First-principles data

ordered InSiTe0.5S2.5, nanosheet
functional: vdW-DF3-opt2
remark: doubtful: it includes the strain energy of another functional's geometry
enthalpy of mixing from the two-dimensional end members InSiTe3 and InSiS3 of the same structure type: 12.09 meV/atom